Calculated properties

211 MAX phase vanadium aluminum carbide, Li_Al, 1 in every 8 substituted
functional: HSE
electronic DOS in a window of about ±0.4 eV centered on the Fermi energy: 0.423 states/eV per atom

ZnAu₅Pd₂ in Pbam, no. 55, Pt_Au (site 3 of 3), 1 in every 20 substituted
functional: r²SCAN
substitutional energy: 0.17 eV

ZnLaAs₂ in P4/nmm, no. 129, (100)-oriented surface, 4.1 Å thin film
functional: GGA-PBEsol
E_surf: 0.81 J m⁻²

Ru₂NbTi in P4/mmm, no. 123, (110)-oriented surface, 10.8 Å thin film
functional: GAM
remark: doubtful: it includes the strain energy of another functional's geometry
E_surf: 2.69 J m⁻²

MoNb₇ in P4/mmm, no. 123
functional: HSE
electronic DOS in a window of about ±0.4 eV centered on the Fermi energy: 1.073 states/eV per atom

GaCu₄Ca₂Si₃ in P-4m2, no. 115, V_Ca (q = 0), 30-atom supercell, referenced to the pure elements
functional: r²SCAN
formation energy E_f: 3.80 eV

GaZnAu₆Ba₂ in R-3m, no. 166
functional: PET-MAD-S 1.6 (machine-learned potential)
remark: without LO-TO splitting
highest-frequency Γ mode without LO–TO splitting: 258 1/cm

ScZrZn2 in Fm-3m, (110) surface, 4.7 Å film
functional: r²SCAN
average nearest-neighbor distance: 2.729 angstrom
vertical distance between the film's topmost and bottommost nuclei: 3.110 angstrom
shortest interatomic distance: 2.577 angstrom

Sc4AgAl3 in Pmmm, La substituting for Sc (next to 8 Al), 1 in 16
functional: r²SCAN
electronic DOS in a window of about ±0.4 eV centered on the Fermi energy: 0.634 states/eV per atom

NiGeO₃ in R-3, no. 148, (0001)-oriented surface, 18.2 Å thin film
functional: GGA-PBEsol
VBM depth below vacuum: 5.13 eV

RhCrTi₂ in P4/mmm, no. 123, (110)-oriented surface, 6.4 Å thin film
functional: PET-OMat-S (machine-learned potential)
E_surf: 2.17 J m⁻²

CdRb₂F₄ in I4/mmm, no. 139, (001)-oriented surface, 20.7 Å thin film
functional: HSE
E_vac − E_CBM: 1.19 eV

Pb2SeTe in P2/m, (110) surface, 11.5 Å film
functional: revTPSS
VBM depth below vacuum: 4.70 eV

CuAgO2 in I4122
functional: HSE
electronic DOS in a window of about ±0.4 eV centered on the Fermi energy: 0.338 states/eV per atom
alloy formation enthalpy from the P42/mmc parent compounds AgO and CuO: -13.73 meV atom⁻¹

RuTa₂N₃ in P-62m, no. 189, (10-10)-oriented surface, 13.3 Å thin film
functional: r²SCAN
electronic DOS in a window of about ±0.2 eV centered on the Fermi energy: 0.550 states/eV per atom

AlSc₂N₃, (100)-oriented slab, ~11 Å thick ({211} of the parent cubic lattice), outermost Sc replaced by In
functional: r²SCAN
workfunction: 5.13 eV

AlZn₃Ca in I4mm, no. 107
functional: r2SCAN+D3(BJ)
E_f: -0.24 eV atom⁻¹

Ca2SF2, (11-20) film, about 10 Å thick (on the ordered crystal's own axes), with Pb for the outermost Ca
functional: HSEsol
VBM depth below vacuum: 5.53 eV

Mg3Y3Hg3TlIn2 in Imm2
functional: HSE
calculated bandgap energy: 0.00 eV

CaBa₅, (10-10)-oriented slab, t_film ≈ 13 Å, surface ∥ parent {11-20}_hex, Mg replacing the outermost Ba
functional: HSE
remark: doubtful: this k-mesh is coarse for a metal
workfunction: 2.99 eV

germanium (Ge) in P4₂/mnm, no. 136, (101)-oriented surface, 9.7-Å-thick slab passivated with hydrogen
functional: TASK
E_vac − E_CBM: 2.96 eV

ordered In₀.₅Ga₀.₅Sb in R3m, no. 160, Ge_In (site 2 of 2), 1 in every 8 substituted
functional: r²SCAN
electronic DOS in a window of about ±0.4 eV centered on the Fermi energy: 0.119 states/eV per atom

Al₃Ga₂In₂Sb₇ in P1, no. 1, Te_Sb (site 3 of 7), 1 in every 14 substituted
functional: HSE
calculated largest energy gap near the Fermi level: 0.893 eV
calculated ε(lowest unoccupied) − ε(highest occupied): 0.000 eV

CuFeO₃ in R-3, no. 148, (0001)-oriented surface, 9.1 Å thin film
functional: r²SCAN
remark: not the ground state
calculated bandgap energy: 0.00 eV

Na₃BrI₂ in I4/mmm, no. 139, (110)-oriented surface, 6.3 Å thin film
functional: GGA-PBEsol
calculated Eg^dir: 4.017 eV

AuRh₄Ti₃ in R-3m, no. 166, Au_Rh (q = 0) (11-fold site), 32-atom supercell, referenced to the pure elements
functional: GGA-PBEsol
formation energy E_f: 1.24 eV

Y₂MgS₃ in P-3m1, no. 164, Yᵢ (q = 0), 24-atom supercell, referenced to the pure elements
functional: r²SCAN
formation energy E_f: 4.75 eV

Ga₄AlInPAs₅ in Cm, no. 8
functional: WC
E_f: -0.33 eV atom⁻¹

Al₃BAs₂P₂ in Cm, no. 8
functional: GFN1-xTB (tight binding)
G_Hill: 40.88 GPa
Young's modulus E in the Hill approximation: 105.1 GPa
ω_max(Γ) of the simulation cell: 541.2 1/cm
alloy formation enthalpy from the Cm parent compounds Al₃BAs₄ and Al₃BP₄: -73.78 meV atom⁻¹
νH: 0.286
calculated Vickers hardness (empirical relation): 6.173 GPa

Ti₂La₃N₆ in I4/mmm, no. 139
functional: GGA-PBEsol
E_f: -1.52 eV atom⁻¹

Hg₃SSe₂ in Cmc2₁, no. 36
functional: HSE
remark: doubtful: it includes the strain energy of another functional's geometry
E_f: -0.28 eV atom⁻¹

CuSc₂S in Cmcm, no. 63, (110)-oriented surface, 10.5 Å thin film
functional: r²SCAN
E_surf: 1.49 J m⁻²